Calculated properties

We ran optB86b-vdW on Mo3Se5Te (Cm, monoclinic) (remark: doubtful: it includes the strain energy of another functional's geometry) and found that its E_f is -0.60 eV/atom.

When the neutral Vac(Si) defect (site 1 of 4) in W3MoSi8 (P2/m, monoclinic) (24-atom supercell, referenced to the pure elements) is calculated with DFT-r2SCAN, the ΔEf is 2.84 eV.